HSE06 predicts that B on C's site next to N on C's site in 3C-SiC (space group F-43m) (3C polytype, charge +1, spin 1/2, about Cs symmetry, nucleus: C with 4 Si at 1.87 to 1.89 Å, 3.1 Å from the atom with the most spin, mean of 2 alike) has a smallest-magnitude principal value of the ¹³C hyperfine tensor of -0.16 MHz, a ¹³C hyperfine tensor eigenvalue with the second-largest absolute value of 0.24 MHz, a ¹³C hyperfine tensor eigenvalue with the largest absolute value of 7.27 MHz and a core-polarization correction to the ¹³C Fermi-contact hyperfine coupling of -2.65 MHz. HSE06 gives a N–S defect pair (N_C–S_C) in diamond (C) (charge +2, spin 1/2, about C3v symmetry, nucleus: C with 4 C at 1.52 to 1.55 Å, 4.26 Å from the atom with the most spin, mean of 3 alike) a smallest-magnitude principal value of the ¹³C hyperfine tensor of 13.5 MHz, a ¹³C hyperfine tensor eigenvalue with the second-largest absolute value of 13.7 MHz, a ¹³C hyperfine tensor eigenvalue with the largest absolute value of 20.2 MHz and a core-polarization correction to the ¹³C Fermi-contact hyperfine coupling of -1.59 MHz.